Calculated properties

At the r²SCAN level, a substitutional Mg atom in Cu (Fm-3m) shows a relaxation volume (216-site supercell) of 5.6 Å³, a distance from the defect atom to the nearest Cu atom of 2.58 Å and a Bader charge of the Mg defect atom of 1.59 e.
According to r²SCAN, Be on Ga's site next to interstitial H in wurtzite GaN (P63mc) (charge 0, C3v symmetry, atom: the defect's H, with 1 N as neighbours) has a single-atom (Einstein) wavenumber (stiffest axis, with all other atoms held) of 3450 cm-1, a single-atom (Einstein) wavenumber (middle axis, with all other atoms held) of 701 cm-1 and a single-atom (Einstein) wavenumber (softest axis, with all other atoms held) of 700 cm-1.
According to r2SCAN+rVV10 with HSE06 band edges, a substitutional Y impurity at the B site in h-BN (chemical potentials referenced to the elemental phases) (remark: not converged with the cell's size; not checked against measurements) has a formation energy with Fermi level in mid gap of 3.30 eV and a most stable charge with Fermi level in mid gap of 0.00 e.
According to RPBE//rev-vdW-DF2, Rh(211) with adsorbed CH2CHCCH (remark: the same calculation in rev-vdW-DF2 missed its lab check on binding energies) has a harmonic free energy of adsorption at 10 Pa (200 °C) of -1.00 eV, a harmonic free energy of adsorption at 10 Pa (300 °C) of -0.69 eV and a harmonic free energy of adsorption at 10 Pa (400 °C) of -0.39 eV.
At the transition-state theory on optB88-vdW//r2SCAN+rVV10 level, HfCl4 adsorbed on a full inhibitor layer of acetic acid (bound by AcOH → C2H3O2* + H*; 3.2 per nm²) on clean TiSi2(001) with the C54 structure (slab cell with a surface area of 1.57 nm²) (remark: not checked against measurements; the slab has a lower form; with estimated vibrations) shows a Arrhenius activation energy of molecular desorption (250 °C) of 1.59 eV, a log10 of the rate constant of molecular desorption in s⁻¹ (150 °C) of -1.4, a log10 of the rate constant of molecular desorption in s⁻¹ (250 °C) of 2.3 and a log10 of the rate constant of molecular desorption in s⁻¹ (350 °C) of 4.7.
According to HSE06 on r2SCAN geometries (VASP), Be_In at the (111) intrinsic stacking fault in InAs (F-43m) (net charge -1 e) (remark: not checked against measurements; uncertain by about 0.005 eV from the potential step across the fault) has a segregation energy (on the site nearest the fault plane, negative if bound, from the side of the polar fault on which the guest's energy is lower) of 0.050 eV and a segregation energy (on the lowest site near the fault, negative if bound, from the side of the polar fault on which the guest's energy is lower) of 0.031 eV.
At the transition-state theory on rev-vdW-DF2//r2SCAN+rVV10 level, the reaction Ru(EtCp)2 → C14H17Ru* + H* (by C-H scission; Ru(EtCp)2 = bis(ethylcyclopentadienyl)ruthenium) at a full inhibitor layer of (dimethylamino)trimethylsilane (bound by SiMe3(NMe2) → SiC5H14N* + ½ H2; 2.0 per nm²) on pristine Co(0001) (surface cell area 1.47 nm², p = 10 Pa) (remark: not checked against measurements; assumes that the H is carried off; the inhibitors move aside, over an unknown barrier; with estimated vibrations) shows a log10 of the net rate per site in s⁻¹, ignoring competing reactions (150 °C) of -3.8, a log10 of the net rate per site in s⁻¹, ignoring competing reactions (250 °C) of -3.3 and a log10 of the net rate per site in s⁻¹, ignoring competing reactions (350 °C) of -2.9.
At the LAK ΔSCF on r2SCAN geometries level, an N atom (bonded to 5 Ti at 1.98 to 2.29 Å; 1.9 Å from the defect's centre; 0.7 Å into the electrode from the electrode's outer plane that the polarization points towards) at interstitial H (2.6 Å into the electrode from the electrode's outer plane that the polarization points towards) in a stack of orthorhombic Hf0.5Zr0.5O2 between TiN(111) electrodes with 5.6 more O per nm² (remark: atoms' shifts narrowly missed their lab check; one small model of the interface; the oxide has a head-to-head domain wall) shows a core-level N 1s binding-energy shift (relative to the same atom without the defect) of -0.50 eV.
According to ωB97M-V//ωB97X-D3(BJ), the gas-phase dissociation Si(OH)(OEt)2 → Si(OEt)2 + OH (remark: not checked against measurements) has a bond dissociation energy at 0 K of 3.19 eV.
At the r²SCAN level, O-doped wurtzite Ga0.75Sc0.25N with O on 12.5% of anion sites and charge-compensating vacancies on 4.17% of cation sites (fully relaxed, single Ga34Sc12N42O6 SQS) (remark: not checked against measurements) shows a lattice constant a of 3.287 Å and a lattice constant c of 5.178 Å.
At the transition-state theory on rev-vdW-DF2//r2SCAN+rVV10 level, butyl(dimethylamino)dimethylsilane adsorbed on amorphous HfO2 with 6.7 OH per 100 Å² of surface (slab cell with a surface area of 1.19 nm²) (remark: not checked against measurements; crowded by its periodic images; one patch of a glass that a learned potential made) shows a Arrhenius activation energy of molecular desorption (250 °C) of 0.97 eV, a log10 of the rate constant of molecular desorption in s⁻¹ (150 °C) of 8.9, a log10 of the rate constant of molecular desorption in s⁻¹ (250 °C) of 11.1 and a log10 of the rate constant of molecular desorption in s⁻¹ (350 °C) of 12.6.
At the ωB97M-V//PBE0-D3(BJ) level, the gas-phase reaction BH2(OH) → BH2 + OH (remark: not checked against measurements) shows a bond dissociation enthalpy at 298 K of 638.4 kJ/mol, a Gibbs energy of reaction at 298 K and 1 bar of 595 kJ/mol, a Gibbs energy of reaction at 500 K and 1 bar of 564 kJ/mol and a Gibbs energy of reaction at 700 K and 1 bar of 532 kJ/mol.
At the ωB97M-V//PBE0-D3(BJ) level, the gas-phase reaction ZrBr3 → ZrBr2 + Br (remark: not checked against measurements; a ground state's spin is unsure) shows a reaction enthalpy at 298 K of 433.0 kJ/mol.
According to scalar-relativistic Hartree-Fock, an isolated pair of neutral Ti and Ta atoms (lowest electronic state found, head-on collision, by centre-of-mass energy) (remark: not checked against measurements; lacks spin-orbit coupling, which matters here) has a distance of closest approach (at 3 eV) of 1.980 Å, a distance of closest approach (at 10 eV) of 1.584 Å, a distance of closest approach (at 30 eV) of 1.333 Å and a distance of closest approach (at 100 eV) of 1.067 Å.
At the DD-r2SCAN level, a substitutional Ir impurity at the In site in bixbyite In2O3 (Ia-3) (lowest formation energy configuration for each q) (remark: the supercell may bias an open shell's anisotropy; not checked against measurements) shows a slope of the formation energy with tensile biaxial strain in the (001) plane (charge +2, Fermi level at the valence band top, minimum over orientations) of 9 meV/%, a slope of the formation energy with tensile biaxial strain in the (001) plane (charge +2, Fermi level at the valence band top, maximum over orientations) of 54 meV/%, a slope of the formation energy with tensile strain under uniaxial stress along [110] (charge +2, Fermi level at the valence band top, minimum over orientations) of -4 meV/% and a slope of the formation energy with tensile strain under uniaxial stress along [110] (charge +2, Fermi level at the valence band top, maximum over orientations) of 36 meV/%.
According to transition-state theory on r2SCAN+rVV10, the reaction [C6H5N]H* + MoF6 → [C6H5N]MoF5* + HF at a full inhibitor layer of aniline (bound by aniline → C6H6N* + ½ H2; 4.5 per nm²), less one molecule per cell, on pristine TiN(100) (surface cell area 1.78 nm², p = 10 Pa) (remark: not checked against measurements; from a constrained structure, not a true saddle; the adsorbed precursor is ionized, so this holds only at about one per cell; the top may be a constrained point on the way into the layer; with estimated vibrations) has a log10 of the net rate per site in s⁻¹, ignoring competing reactions (250 °C) of 4.2, a log10 of the net rate per site in s⁻¹, ignoring competing reactions (400 °C) of 4.1 and a log10 of the net rate per site in s⁻¹, ignoring competing reactions (550 °C) of 4.1.
At the r²SCAN level, a Ga atom (bonded to 4 O; 3.93 Å from the defect) at an O vacancy (charge 0; the missing O was bonded to 2 Ga and 1 Zn; nearest metals Ga at 1.3 Å, Zn at 1.9 Å, Ga at 2.5 Å, Ga at 3.1 Å and Zn at 3.4 Å) in amorphous InGaZnO4 (remark: such values missed their lab check; a learned potential made the glass) shows a quadrupole coupling C_Q of ⁷¹Ga of -11.1 MHz and a field-gradient asymmetry η of 0.20.
At the r²SCAN level, oxygen vacancy in amorphous In–Ga–Zn–O (In:Ga:Zn = 5:1:3) (168-atom model no. 4, EF = E_CBM, chemical potential from ½O2) (remark: a learned potential made the glass; not checked against measurements) shows a formation energy at the most stable site (charge 0) of 2.83 eV.
At the r2SCAN with spin–orbit coupling level, RhLa2Si3 (P6/mmm) (after r2SCAN structural relaxation) shows a product ρλ of resistivity and mean free path (constant mean free path, along a) of 36.1 ×10⁻¹⁶ Ω m², a product ρλ of resistivity and mean free path (constant mean free path, along c) of 25.4 ×10⁻¹⁶ Ω m² and a product ρλ of resistivity and mean free path (constant mean free path, from the conductivity's mean over directions) of 31.7 ×10⁻¹⁶ Ω m².
At the GGA-PBEsol level, the band of the bend of OH bonded to two Al (the 3rd highest in wavenumber of 3 such; one mode per cell) at the reacting site before the step O-H* + Hf(MeCp)2Me(OMe) → O-Hf(MeCp)2(OMe)* + CH4 on (0001)-oriented α-Al2O3 with a hydroxylated surface (15.3 bridging OH sites/nm²) (A_cell = 1.4 nm²) (remark: not checked against measurements; less sure, as it couples to atoms that were held) shows an infrared intensity (per cell, field normal to the surface) of 4.8 km/mol.
According to DD-RSH-CAM, a substitutional C impurity at the Ga site in monoclinic Ga2O3 (4i Wyckoff site, 4 O neighbours, mean distance 1.85 Å) (remark: this method missed its lab check) has a highest stable charge of 1 e and a lowest stable charge of 0.00 e.
According to r2SCAN+rVV10, one Pd atom on free-standing pristine monolayer 1T-PtS2 (at the transition state for passing through) has a distance from the sheet's mid-plane of 0.18 Å, a Bader charge of Pd of 0.30 e, a Hirshfeld moment of Pd of 0.00 μB, a net spin moment of 0 μB, a shortest Pd-S distance of 2.29 Å and a shortest Pd-Pt distance of 2.38 Å.
According to PBEsol ΔSCF on r2SCAN+rVV10 geometries, a C atom (in C14H17Ru; bonded to H and 2 C, and to Ir of the surface; one of 2 alike) of reacted Ru(EtCp)2 (split into C14H17Ru (on Ir) and H (on Ir)) on bare Ir(111) surface (adsorption density 0.98 nm⁻²) (remark: not checked against measurements; other products may be lower) has a core-level C 1s binding-energy shift (relative to C bonded to H, 2 C and Ru in gaseous Ru(EtCp)2, 1.43, 1.43 and 2.18 Å from its heavy neighbours, after adding the adsorbate-free surface's work function) of -0.12 eV.
At the HSE06 ΔSCF on r2SCAN+rVV10 geometries level, an Al atom (bonded to 3 O, and to O of the surface) of intact adsorbed Al(OMe)3 on hydroxylated α-cristobalite SiO2(101) (single silanols, 4.9 OH/nm²) (adsorption density 0.61 nm⁻²) (remark: its lab check passed, but had no case like this; its calibration, in a metal, may not carry over) shows a core-level Al 2p3/2 binding energy (from the vacuum level of the adsorbate-free surface, calibrated to one measured line) of 79.65 eV.
At the r2SCAN+rVV10 level, the reaction B2H6(g) → BH3* + BH3(g) (dissociative adsorption) at two neighbouring atoms of a step's edge (bare Si and bare Si) on otherwise H-terminated Si(001)-(2×1) with nonrebonded SB steps (lateral cell area of 4.73 nm²) shows a zero-point correction to the adsorption energy before reaction of 0.03 eV and a zero-point correction to the reaction energy (from the separated reactants to the separated products) of -0.18 eV.
According to ωB97X-D3(BJ), the product complex of the gas-phase ligand exchange Al(CH3)2Cl + SiCl4 → Al(CH3)Cl2 + SiCl3CH3 (singlet) has an entropy at 298 K and 1 bar relative to the separated reactants of -158.5 J/(mol K), a Al-Cl distance (additional bond between the two reactants) of 2.50 Å, a Al-Cl Mayer bond order (additional bond between the two reactants) of 0.38 and a total Hirshfeld charge on the first reactant's atoms of 0.00 e.
At the DD-PBE0 level, F on O's site in amorphous In-Ga-Zn oxide (In:Ga:Zn = 4:2:3) (at an O site originally bonded to Ga at 1.82 Å, Zn at 1.97 Å, Zn at 2.02 Å, In at 2.26 Å, Fermi level at the conduction band minimum, against ½F2 and ½O2) (remark: a learned potential made the glass; not checked against measurements; one site in one model) shows a formation energy (charge +1) of -0.47 eV and a formation energy (charge -1) of 0.65 eV.
According to ωB97X-D3(BJ), the oxidative addition Ir(acac)(CO) (g) + CH3OH (g) → IrH(CH3O)(acac)(CO) (g) (acac: acetylacetonate) has a reaction entropy at 298 K and 1 bar of -167.3 J/(mol K) and a zero-point contribution to the reaction enthalpy of -1.5 kJ/mol.
At the r2SCAN+rVV10 level, RuCp2 adsorbed on bare monoclinic ZrO2(-111) (molecular adsorbate, areal density 0.75 nm⁻²) shows a shortest bond from adsorbate C to surface Zr of 3.06 Å, a largest change in Ru-C bond length on adsorption of -0.012 Å and a largest change in C-C bond length on adsorption of 0.010 Å.
At the scalar-relativistic PBE0 level, the Sc + Ta system (two neutral atoms in free space) (lowest-energy state found, with respect to the isolated atoms) (remark: not checked against measurements; lacks spin-orbit coupling, which matters here) shows an interaction energy (1 Å apart) of 134.1 eV, an interaction energy (1.1 Å apart) of 84.01 eV, an interaction energy (1.2 Å apart) of 52.92 eV, an interaction energy (1.3 Å apart) of 32.48 eV, an interaction energy (1.4 Å apart) of 19.25 eV and an interaction energy (1.5 Å apart) of 10.82 eV.
At the binary-encounter-Bethe (BEB) theory on Hartree-Fock orbitals with an ωB97M-V threshold level, gaseous ReBr4 (name: rhenium tetrabromide) (remark: not checked against measurements; Hartree-Fock's electronic state may differ from DFT's) shows a total electron-impact ionization cross section at 70 eV of 19.1 Å², a total electron-impact ionization cross section at 100 eV of 18.1 Å², a total electron-impact ionization cross section at 200 eV of 13.8 Å², a total electron-impact ionization cross section at 500 eV of 7.89 Å² and a total electron-impact ionization cross section at 1000 eV of 4.73 Å².
At the HSE level, interstitial H near the interface of Al2O3 on 4H-SiC(0001) (5.2 Å into the 4H-SiC from interface 1, the Si face, (0001), of 4H-SiC against Al2O3, bonded to 1 C + 1 Si at charge +1, bonded to 4 Si at charge -1) (remark: one site in one model) shows a net spin moment (charge state -1) of 0.00 μB, a length of the H atom's shortest bond, to Si (charge state -1) of 1.787 Å and an intrinsic atomic orbital (IAO) charge of the H atom (charge state -1) of -0.31 e.